tetragonal TiO2 (titanium dioxide) (No. 141), anatase, tension in the [100] direction, remaining stresses allowed to relax; r²SCAN (remark: past the first instability in r2SCAN); separation of the titanium–oxygen neighbours most extended by the load at 5% applied tensile strain 2.011 angstrom; separation of the titanium–oxygen neighbours most extended by the load at 7.5% applied tensile strain 2.054 angstrom; separation of the titanium–oxygen neighbours most extended by the load at 10% applied tensile strain 2.098 angstrom; separation of the titanium–oxygen neighbours most extended by the load at 12.5% applied tensile strain 2.144 angstrom; separation of the titanium–oxygen neighbours most extended by the load at 15% applied tensile strain 2.189 angstrom; separation of the titanium–oxygen neighbours most extended by the load at 17.5% applied tensile strain 2.235 angstrom